1. 2×1-reconstructed Si(001), otherwise Br-terminated, reaction GeH4(g) → GeH3* + H* (dissociative adsorption) at the two atoms of one dimer (bare Si and bare Si), 2.36 nm² supercell: r2SCAN+rVV10 (remark: this method missed its lab check on barriers) transition-state energy relative to the adsorbed state 0.25 eV, ΔE‡ measured from the infinitely separated reactants -0.35 eV, reverse activation energy 2.14 eV
2. gas-phase dissociation InMe(NH2)⁺ → InMe + NH2⁺: ωB97M-V//ωB97X-D3(BJ) (remark: not checked against measurements) ΔE_diss(0 K) 6.55 eV
3. InGaZnO4 with an amorphous structure, Ga atom (bonded to 4 O; 3.69 Å from the defect) at interstitial H (charge -1; as a hydroxyl; nearest metals Ga at 2.5 Å, Ga at 2.7 Å, In at 2.8 Å, Ga at 3.2 Å and Zn at 3.2 Å): LAK on r2SCAN geometries (remark: such values missed their lab check; a learned potential made the glass; it may ionize in a larger cell; metals trap two of the electrons, and in HSE06 such forms are almost never as stable as charge +1; includes a lasting rearrangement of the glass) ⁷¹Ga C_Q 12.8 MHz
4. HfO2 on InP(001) (In-term.), In atom (bonded to 1 H at 1.72 Å, 1 O at 2.16 Å and 2 P at 2.55 to 2.56 Å; 0.5 Å into the InP from the interface) in a stack: r2SCAN ΔSCF on HSE06 geometries (remark: atoms' shifts narrowly missed their lab check; one small model of the interface) In 3d binding energy shift relative to the average inside the InP layer 0.16 eV
5. gas-phase dissociation TaCl4(dmp) → TaCl3(dmp) + Cl, dmp: 3-dimethylaminopropyl: ωB97M-V//ωB97X-D3(BJ) (remark: not checked against measurements) bond dissociation energy at 0 K 3.72 eV
6. CrH⁻ formation by electron attachment to gas-phase CrH2 with loss of a neutral hydrogen atom: B2GP-PLYP-D3(BJ)//ωB97X-D3(BJ) (remark: not checked against measurements; a ground state's spin is unsure) thermodynamic energy threshold E_thr at 0 K 1.57 eV
7. gas-phase reaction e + ScI → Sc⁺ + I + 2e: B2GP-PLYP-D3(BJ)//ωB97X-D3(BJ) (remark: not checked against measurements; includes a large, rough spin-orbit shift; a ground state's spin is unsure) thermodynamic energy threshold E_thr at 0 K 9.53 eV
8. α-PbO2-type TiO2 supercell (8 formula units) containing 1 Ga_Ti and 1 Cl_O substitutional defects, most favorable arrangement found, no external stress: r2SCAN+rVV10 (remark: this method missed its lab check; these methods wrongly put other TiO2 phases below rutile; the α-PbO2-type cell's phonons weren't tested) energy relative to rutile 5.7 meV per formula unit
9. gas-phase dissociative ionization e⁻ + Ru(allyl)I(CO)2 → RuI(CO)2 + allyl⁺ + 2 e⁻: B2GP-PLYP-D3(BJ)//ωB97X-D3(BJ) (remark: not checked against measurements) thermodynamic energy threshold E_thr at 0 K 10.68 eV
10. amorphous-phase Si4O5N2, one Cl2 molecule: r2SCAN on r2SCAN+rVV10 geometries (remark: not checked against measurements; a learned potential made the glass; for the intact gas, which may also react with the glass) median percolation barrier for permeation through 5 glass cells, each measured from the free gas 3.20 eV, median diffusion barrier over 5 cells (highest point on the lowest-barrier path through the glass, relative to the lowest-energy site) 3.21 eV
11. SO2Cl2 on unpassivated, bare Cu(111), coverage 1.14 per nm², reacted: split into SO2 (on Cu) and 2 × Cl (on Cu), 2 S-Cl bonds opened: r2SCAN+rVV10 non-local dispersion part of the adsorption energy -0.55 eV
12. aqueous etch step in which H2O, aided by the F⁻ ion, breaks the Ge-Si bond of the SiGe model cluster Ge(SiH3)(OH)2-SiH3, associative attack at 1 molar etchant, with 3 more water molecules included explicitly: LC-ωPBE-D3(BJ)/SMD//B3LYP-D4 (remark: this method missed its lab check; ωB97M-V's barriers for Ge and SiGe are far above those from measured etch rates) maximum Gibbs energy rise from the reactants or any minimum to a later transition state at 25 °C 148.7 kJ mol⁻¹, decadic logarithm of the Eyring–Polanyi rate per bond in s⁻¹ at 25 °C with etchant at 1 mol dm⁻³ -13.3